DFT results

| crystal | space group | theory | result |
|---|---|---|---|
| Ca2PtScO6 | P21/c, No. 14 | r2SCAN | C46 -0.9 GPa |
| LaCu6Ga4 | P-6m2, No. 187 | r2SCAN | intraband plasma frequency 5.12 eV; root-mean-square Fermi velocity 6.60 ×10⁵ m/s; resistivity–mean free path product (ρλ) 13.6 ×10⁻¹⁶ Ω m²; plasma frequency along the direction where it is lowest 4.72 eV; maximum plasma energy ħω_p 5.84 eV; electrical resistivity times electron mean free path (ρ·λ) for transport along the best axis 9.86 ×10⁻¹⁶ Ω m² |